* Mg3 O4 Zn1 (#123): DFT (PBE) Hill-averaged shear modulus G_H 102.8 GPa, modulus of elasticity (Hill average) 252.7 GPa, ΔE (vs. Cmmm phase) 1.14 meV per atom
* Li2 O6 P1 Ta1 (#83): DFT (PBE) Hill-averaged shear modulus G_H 132.1 GPa, modulus of elasticity (Hill average) 318.9 GPa, c11 329.2 GPa, c12 130.9 GPa, c13 73.00 GPa
* Hg1 Mg2 S2 Se1 (#44): SevenNet-0+D3(BJ) (machine-learned potential) Hill-averaged shear modulus G_H 14.89 GPa, modulus of elasticity (Hill average) 40.76 GPa, Poisson's ratio from the Hill-averaged bulk and shear moduli 0.369, longitudinal wave velocity of the polycrystalline aggregate 4.026 km s⁻¹, S-wave velocity of the polycrystalline material 1.835 km s⁻¹, Θ_D (elastic) 211.9 K
* Fe2 Ni5 Pt1 (#25): EAM (force field) Hill-averaged shear modulus G_H 63.62 GPa, modulus of elasticity (Hill average) 170.2 GPa, Poisson's ratio from the Hill-averaged bulk and shear moduli 0.338, longitudinal wave velocity of the polycrystalline aggregate 4.851 km s⁻¹, S-wave velocity of the polycrystalline material 2.402 km s⁻¹, Θ_D (elastic) 357.7 K